According to RPBE ΔSCF on r²SCAN+rVV10 geometries, a surface Ir atom (bonded to 9 Ir, and to Cl of the adsorbate; 1.2 Å below the adsorbate-free surface's top heavy atom; one of 2 alike) beside intact adsorbed ZrCl4 on (2×2) phase of fcc-site O on Ir(111) at 1/4 ML coverage (coverage 0.98 per nm²) (remark: its lab check passed, but had no case like this) has a core-level Ir 4f7/2 binding energy (from the Fermi level, calibrated to one measured line) of 60.47 eV and a core-level Ir 4f7/2 binding-energy shift (relative to the substrate's own line) of -0.34 eV.